Computed values

an isolated pair of neutral Cl and Lu atoms, lowest electronic state found, relative to the separate atoms; scalar-relativistic MP2 (remark: not checked against measurements); energy relative to the separated atoms at R = 2 Å: -4.544 eV